DFT results

Within r2SCAN, Sr4CaSi2 (C2/m, no. 12) is found to have a formation energy from the elements of -0.41 eV per atom.